Computed values

tetragonal FeGaO4 (I4_1md, no. 109), biaxial ε∥ = -1.6%, (001) plane
functional: DFT (PBEsol)
density of electronic states g(E) within roughly 0.4 eV on either side of the Fermi level: 0.343 states/eV per atom
maximum site-projected spin moment: 1.982 μ_B
E(ε) − E(0): 5.536 meV/atom
mean in-plane stress σ∥ (positive = tensile): -6.026 GPa

AgSbAs (P213), at 1 GPa
functional: LDA+SOC
density of electronic states g(E) within roughly 0.4 eV on either side of the Fermi level: 0.461 states/eV per atom